Simulation summary

According to PBEsol, H diffusion along the Σ13 (320)[001] symmetric tilt grain boundary in fcc Cu (remark: the same calculation in r2SCAN missed its lab check) has a Q along [001] (formation + migration) of 0.29 eV, a Q along [2-30] (formation + migration) of 0.68 eV, a minimum activation energy over directions, referenced to bulk diffusion of -0.11 eV and a segregation-corrected activation energy difference, Q<sub>gb</sub> + E<sub>seg</sub> − Q<sub>bulk</sub> (easiest direction) of -0.37 eV.
According to r2SCAN, migration of Zn atoms through the bulk rhodium lattice (remark: this method missed its lab check) has an activation energy of diffusion, E<sub>a</sub>, with any defect formation energy included of 3.48 eV.
At the RPBE level, intergranular diffusion of tungsten along the Σ3(112)[1-10] symmetrical tilt boundary of bcc molybdenum (remark: the same calculation in r2SCAN missed its lab check) shows a Q along [1-10] (formation + migration) of 3.88 eV, a Q along [11-1] (formation + migration) of 3.65 eV, a minimum activation energy over directions, referenced to bulk diffusion of -0.56 eV and a segregation-corrected activation energy difference, Q<sub>gb</sub> + E<sub>seg</sub> − Q<sub>bulk</sub> (easiest direction) of -0.56 eV.
At the RPBE level, O grain-boundary diffusion in the (20-21)[1-210] symmetric tilt GB of HCP Ru (remark: the same calculation in r2SCAN missed its lab check) shows a Q along [1-210] (formation + migration) of 0.89 eV, a Q along [10-1-4] (formation + migration) of 1.94 eV, a minimum activation energy over directions, referenced to bulk diffusion of -0.09 eV and a segregation-corrected activation energy difference, Q<sub>gb</sub> + E<sub>seg</sub> − Q<sub>bulk</sub> (easiest direction) of -1.15 eV.